h-BN [P63/mmc, no. 194], V_{N}–Mg_{B} center, at the measured lattice, charge 0, atom: B with 2 N at 1.42 to 1.46 Å, 1.4 Å from the defect; r²SCAN (remark: the vacancy's electrons may be shared out unevenly); ground-state q_Bader(B): 1.44 e; Bader charge difference Δq of B (defective minus pristine crystal): -0.78 e
clean (0001) surface of β-Si3N4, B atom (in B2H5; bonded to 3 H and B, and to N of the surface; B-B 1.85 Å, B-surface N 1.54 Å) of reacted B2H6 (split into B2H5 (on N and Si) and H (on Si)), coverage 0.67 per nm²; r²SCAN on r²SCAN+rVV10 geometries (remark: the surface is metastable, as it has a lower form; other products may be lower); ground-state partial charge on B from Bader analysis: 1.89 e; q_Bader(B) with the core hole (hole charge included): 0.27 e; change in adsorbate Bader electron population from the ground state to the core-hole state (overestimates electron transfer): 0.73
an extra B atom in amorphous Ti35Si22N43, in one cell, at the highest saddle of the easiest endless path, with nearby atoms Si 1.89, Si 2.00, Ti 2.08, Si 2.12 Å away; r²SCAN (remark: a learned potential made the glass); net Bader charge of the boron atom: -1.80 e; rough estimate of the partial volume of boron: 7.0 Å³; change in net moment of the cell on inserting boron: -0.25 μB; maximum atomic displacement in the host (occurring for Si): 0.50 Å
4H-SiC [P63mc, no. 186], Cl_{C}–B_{C} center, 4H polytype, charge +2, on the C site with 4 Si at 1.88 to 1.90 Å and the C site with 4 Si at 1.89 Å, atom: B with 4 Si at 1.85 to 1.94 Å, part of the defect; r²SCAN; ground-state q_Bader(B): -2.60 e
clean (110) surface of tungsten, B atom (bonded to 3 F, and to 3 W of the surface) of intact adsorbed BF3, coverage 0.88 per nm²; r²SCAN on r²SCAN+rVV10 geometries; ground-state partial charge on B from Bader analysis: 1.66 e; q_Bader(B) with the core hole (hole charge included): 1.33 e; change in adsorbate Bader electron population from the ground state to the core-hole state (overestimates electron transfer): 0.80